DFT results

TiVInC in P63mc, (11-20) surface, 6.1 Å film | HSE06 | density of states N(E) averaged over approximately E$_F$ ± 0.2 eV 0.411 states/eV per atom
LaScIn in P4/nmm, (100) surface, 9.4 Å film | PBEsol+SOC (remark: doubtful: the cells may differ in a second way, such as a distortion that only some of them made, so their differences needn't come from the stated change) | density of states N(E) averaged over approximately E$_F$ ± 0.2 eV 1.474 states/eV per atom
MnP-type IrSi | SOGGA | density of states N(E) averaged over approximately E$_F$ ± 0.2 eV 0.445 states/eV per atom
Mo$_4$V$_3$ in I4/mmm, no. 139 | BEEF-vdW | density of states N(E) averaged over approximately E$_F$ ± 0.2 eV 0.608 states/eV per atom
(1 0 0)-oriented Ni$_4$Pd surface in C2/m, no. 12, 7.2-Å-thick slab | PBEsol | density of states N(E) averaged over approximately E$_F$ ± 0.2 eV 1.742 states/eV per atom | spin polarization near the Fermi level -78.70 % | largest on-site spin moment 0.749 μB
Ag8Sn in I4/mmm, (001) surface, 6.1 Å film | HISS (remark: doubtful) | density of states N(E) averaged over approximately E$_F$ ± 0.2 eV 0.227 states/eV per atom
(10$\bar{1}$0)-oriented Zn$_2$Ti Laves phase surface, 13.0-Å-thick slab | HSE06 | density of states N(E) averaged over approximately E$_F$ ± 0.2 eV 0.340 states/eV per atom | spin polarization near the Fermi level 4.04 % | largest on-site spin moment 1.374 μB
ZrNbRuC in P-6m2, (11-20) surface, 4.7 Å film | EV93 | density of states N(E) averaged over approximately E$_F$ ± 0.2 eV 0.769 states/eV per atom
La2Ni2In in P4/mbm, (100) surface, 3.8 Å film | PBEsol (remark: doubtful) | density of states N(E) averaged over approximately E$_F$ ± 0.2 eV 0.755 states/eV per atom
(1 0 0)-oriented Au$_2$CaSi$_2$ surface in I4/mmm, no. 139, 6.5-Å-thick slab | r2SCAN+SOC (remark: doubtful) | density of states N(E) averaged over approximately E$_F$ ± 0.2 eV 0.319 states/eV per atom
(11$\bar{2}$0)-oriented Cu$_5$AgNi surface in R3m, no. 160, 6.5-Å-thick slab | r²SCAN | density of states N(E) averaged over approximately E$_F$ ± 0.2 eV 0.421 states/eV per atom | spin polarization near the Fermi level -23.92 % | largest on-site spin moment 0.899 μB
(1 1 0)-oriented Cu$_3$Au$_5$ surface in P4/mmm, no. 123, 10.0-Å-thick slab | r²SCAN | density of states N(E) averaged over approximately E$_F$ ± 0.2 eV 0.269 states/eV per atom
(1 1 0)-oriented In$_3$Ag$_2$ surface in C2/m, no. 12, 9.0-Å-thick slab | r²SCAN (remark: doubtful) | density of states N(E) averaged over approximately E$_F$ ± 0.2 eV 0.331 states/eV per atom
CoGa2 in Cmcm, (001) surface, 17.2 Å film | r2SCAN+rVV10 | density of states N(E) averaged over approximately E$_F$ ± 0.2 eV 0.449 states/eV per atom
Nb4Mo in I4/m, (110) surface, 15.4 Å film | LDA | density of states N(E) averaged over approximately E$_F$ ± 0.2 eV 1.050 states/eV per atom
MnNb$_2$Ta$_2$ in I4/mmm, no. 139 | vdW-DF-cx | density of states N(E) averaged over approximately E$_F$ ± 0.2 eV 0.811 states/eV per atom
(0 0 1)-oriented CoTi$_3$Si$_2$ surface in Pnnm, no. 58, 11.2-Å-thick slab | r²SCAN | density of states N(E) averaged over approximately E$_F$ ± 0.2 eV 0.958 states/eV per atom
NbPt2 in Immm, (110) surface, 4.6 Å film | HISS | density of states N(E) averaged over approximately E$_F$ ± 0.2 eV 0.418 states/eV per atom
(11$\bar{2}$0)-oriented Ga$_2$Zn$_2$Ca$_2$Ba surface in R$\bar{3}$m, no. 166, 6.8-Å-thick slab | PBEsol | density of states N(E) averaged over approximately E$_F$ ± 0.2 eV 0.863 states/eV per atom
AgHfSc, (001) film, ~12 Å slab cut parallel to the {001} planes of the tetragonal parent structure | optB86b-vdW | density of states N(E) averaged over approximately E$_F$ ± 0.2 eV 1.694 states/eV per atom
CaMgYZn in F-43m, (110) surface, 7.8 Å film | MS1 | density of states N(E) averaged over approximately E$_F$ ± 0.2 eV 1.082 states/eV per atom
Sn$_4$AuPt$_2$ in R$\bar{3}$m, no. 166 | r2SCAN+rVV10+SOC | density of states N(E) averaged over approximately E$_F$ ± 0.2 eV 0.298 states/eV per atom
(1 1 0)-oriented In$_2$Sc$_3$Te$_6$ surface in C2/m, no. 12, 17.8-Å-thick slab | r2SCAN+D3(BJ)-ATM | density of states N(E) averaged over approximately E$_F$ ± 0.2 eV 0.234 states/eV per atom
(1 1 0)-oriented InAg$_2$Zr surface in Fm$\bar{3}$m, no. 225, 7.1-Å-thick slab | r2SCAN+SOC | density of states N(E) averaged over approximately E$_F$ ± 0.2 eV 0.641 states/eV per atom